Simulation summary

When CsGdS$_{4}$ in P4/nbm, tetragonal is calculated with r²SCAN+rVV10, the principal component of the electric field gradient at the cesium site is -12.8 ×10²¹ V/m², the asymmetry parameter of the electric field gradient at Cs is 0.00, the unsigned quadrupole coupling constant (QCC) of Cs is 1.06 MHz, the position of the highest-frequency peak in the cesium NQR spectrum is 0.228 MHz, the principal component of the electric field gradient at the gadolinium site is 3.77 ×10²¹ V/m² and the asymmetry parameter of the electric field gradient at Gd is 0.00.
We ran DFT (r2SCAN) on SrFeNiAs$_{2}$ in I$\bar{4}$m2, tetragonal and found that its principal component of the electric field gradient at the nickel site is -0.54 ×10²¹ V/m², its asymmetry parameter of the electric field gradient at Ni is 0.15, its unsigned quadrupole coupling constant (QCC) of Ni is 2.12 MHz, its position of the highest-frequency peak in the nickel NQR spectrum is 1.06 MHz, its principal component of the electric field gradient at the arsenic site is 4.17 ×10²¹ V/m² and its asymmetry parameter of the electric field gradient at As is 0.95.
We ran DFT (r2SCAN) on Hf$_{2}$PtP in P2$_{1}$/m, monoclinic and found that its principal component of the electric field gradient at the phosphorus site is 2.45 ×10²¹ V/m² and its asymmetry parameter of the electric field gradient at P is 0.88.
We ran DFT (r2SCAN) on ScNbSb in Pnma, orthorhombic and found that its principal component of the electric field gradient at the scandium site is 1.36 ×10²¹ V/m², its asymmetry parameter of the electric field gradient at Sc is 0.66, its unsigned quadrupole coupling constant (QCC) of Sc is 7.23 MHz, its position of the highest-frequency peak in the scandium NQR spectrum is 1.48 MHz, its principal component of the electric field gradient at the niobium site is -4.83 ×10²¹ V/m² and its asymmetry parameter of the electric field gradient at Nb is 0.44.